Computed values

Q: What does r2SCAN+rVV10 give for the reaction Mo(CO)6 → Mo(CO)5* + CO* at a full inhibitor layer of ethanethiol (bound by EtSH → C2H5S* + ½ H2; 6.1 per nm²), less one molecule per cell, on W(110) (clean surface) (in-plane cell area 1.48 nm²) (remark: not checked against measurements; other bonds change too; the inhibitors move aside, over an unknown barrier)?
A: The E(adsorbed products) − E(separated reactants) is -2.47 eV.

Task: estimate the RPBE//rev-vdW-DF2 result for the dissociation of adsorbed CH3C(CH)CH3 into adsorbed CH3C(CH)CH2 and H on Cu(111) (remark: not checked against measurements).
Answer: surface reaction energy ΔE, each adsorbate in its own cell 0.69 eV

Task: estimate the r2SCAN+rVV10//rev-vdW-DF2 result for the reaction Rh(acac)(cod)* + H* → Rh(cod)* + Hacac* on Rh(111) (Hacac: acetylacetone (enol), acac: acetylacetonate, cod: 1,5-cyclooctadiene) (remark: this method puts whole depositions too far uphill; the slab's lower magnetic state isn't used).
Answer: surface reaction energy ΔE, each adsorbate in its own cell 0.30 eV

Task: estimate the ωB97M-V//r2SCAN+rVV10 result for the reaction BuSH → SBu* + H* (by S-H scission, opening one of the surface's Si-O bonds; BuSH = butanethiol) on Si-H-terminated α-cristobalite SiO2(101) (4.9 groups/nm²) (in-plane cell area 1.63 nm²) (remark: not checked against measurements).
Answer: E(adsorbed products) − E(separated reactants) 0.93 eV

Q: What does RPBE//rev-vdW-DF2 give for the reaction TaBr4* → TaBr3* + Br* on N-terminated ε-TaN(10-11) (remark: this method puts whole depositions too far uphill)?
A: The surface reaction energy ΔE, each adsorbate in its own cell is -0.64 eV.

Task: estimate the optB88-vdW//rev-vdW-DF2 result for H* + MoO(OH)* → H2O* + MoO* on Si-terminated Mo3Si(110) (remark: this method puts whole depositions too far uphill).
Answer: surface reaction energy ΔE, each adsorbate in its own cell 0.74 eV

Q: What does rev-vdW-DF2 give for Ti(C6H6)(NH3)* → Ti(C6H6)* + NH3* on N/Ti-terminated TiN(100) (remark: this method puts whole depositions too far uphill)?
A: The surface reaction energy ΔE, each adsorbate in its own cell is 0.11 eV.

Task: estimate the rev-vdW-DF2 result for surface decomposition of AlHI2* to AlI2* + H* on the Al termination of θ-CuAl2(001) (remark: this method puts whole depositions too far uphill).
Answer: surface reaction energy ΔE, each adsorbate in its own cell 0.06 eV

Task: estimate the rev-vdW-DF2 result for CHCC* → CH* + C2* on Co/Si-terminated CoSi2(110) (remark: not checked against measurements).
Answer: surface reaction energy ΔE, each adsorbate in its own cell 0.50 eV

Q: What does rev-vdW-DF2 give for the reaction Al(acac)(CH3)* → Al(CH3)* + acac* on Mo(110) (acac: acetylacetonate) (remark: this method puts whole depositions too far uphill)?
A: The surface reaction energy ΔE, each adsorbate in its own cell is 0.36 eV.

Q: What does r2SCAN+rVV10//rev-vdW-DF2 give for Al(CH3)2Cl* + TiBr4* -> Al(CH3)2BrCl* + TiBr3* on Al-terminated Al3Ti (110) (remark: this method puts whole depositions too far uphill; an adsorbate has partly split; may include the slab's own magnetism; the program warned about an electronic state)?
A: The surface reaction energy ΔE, each adsorbate in its own cell is 0.09 eV.

Task: estimate the rev-vdW-DF2//r2SCAN+rVV10 result for the reaction N-H* + HfCp2Cl2 → N-Hf(C5H5)Cl2* + CpH (with that N pulled off the surface, so that the unit has no bond to the surface; HfCp2Cl2 = dichlorobis(cyclopentadienyl)hafnium) on AlN(0001) with θ(NH2) = 0.75 and θ(NH3) = 0.25 per top-layer Al atom (in-plane cell area 1.00 nm²) (remark: not checked against measurements; a product has no bond to the surface, and might desorb; the polar slab has an unscreened field).
Answer: E(adsorbed products) − E(separated reactants) 1.37 eV, reaction energy from the separated reactants to the separated products 1.76 eV and energy required to desorb the gaseous product 0.38 eV

Q: What does ωB97M-V//r2SCAN+rVV10 give for the reaction OH* + CF3COOH → O2CCF3* + H2O on amorphous Al2O3 with 7.2 OH/nm² (in-plane cell area 1.11 nm²) (remark: not checked against measurements; one patch of a glass that a learned potential made; the slab has a lower form)?
A: The E(adsorbed products) − E(separated reactants) is -1.41 eV, the reaction energy from the separated reactants to the separated products is -0.01 eV and the energy required to desorb the gaseous product is 1.40 eV.

Task: estimate the rev-vdW-DF2 result for the reaction Al(Me-amd)(C2H5)* → Al(Me-amd)* + C2H5* on Al-terminated RuAl(100) (Me-amd: N,N'-dimethylacetamidinate) (remark: this method puts whole depositions too far uphill).
Answer: surface reaction energy ΔE, each adsorbate in its own cell 0.26 eV

Task: estimate the rev-vdW-DF2//r2SCAN+rVV10 result for the reaction MoO2Cl2 → MoOCl2* + O* at a full inhibitor layer of butanal (bound by butanal → C4H7O* + H*; 3.8 per nm²) on clean (001) surface of C54-type TiSi2 (in-plane cell area 1.57 nm²) (remark: not checked against measurements; other bonds change too; the inhibitors move aside, over an unknown barrier; the slab has a lower form).
Answer: E(adsorbed products) − E(separated reactants) -2.14 eV

Q: What does optB88-vdW//rev-vdW-DF2 give for the reaction SiHCl2* → SiHCl* + Cl* on Si-terminated tetragonal MoSi2(112) (remark: not checked against measurements)?
A: The surface reaction energy ΔE, each adsorbate in its own cell is -0.30 eV.